According to HSE, the monoclinic In2Sc3Se6(010) surface [C2/m, no. 12] (5.8 Å film) has a work function of 5.23 eV.